DFT results

* ScBiSr$_{2}$O$_{6}$ (Fm$\bar{3}$m): r2SCAN meta-GGA ion-clamped dielectric constant (r²SCAN) 4.23
* tricalcium magnesium disilicate (Ca$_{3}$MgSi$_{2}$O$_{8}$) (P2$_{1}$/c): r2SCAN meta-GGA ion-clamped dielectric constant (r²SCAN) 3.04
* PbLi$_{2}$GeS$_{4}$ (I$\bar{4}$2m): r2SCAN meta-GGA ion-clamped dielectric constant (r²SCAN) 6.71
* TaLi$_{3}$S$_{4}$ (Pmn2$_{1}$): r2SCAN meta-GGA ion-clamped dielectric constant (r²SCAN) 4.08
* BaCdN$_{12}$ (I$\bar{4}$2m): r2SCAN meta-GGA ion-clamped dielectric constant (r²SCAN) 2.33
* NaSbSe$_{2}$ (P$\bar{1}$): r2SCAN meta-GGA ion-clamped dielectric constant (r²SCAN) 9.53
* Cs2CaScBr6 (P-6m2): r2SCAN meta-GGA ion-clamped dielectric constant (r²SCAN) 3.62
* Cu3PSeS3 (P21): r2SCAN meta-GGA ion-clamped dielectric constant (r²SCAN) 9.30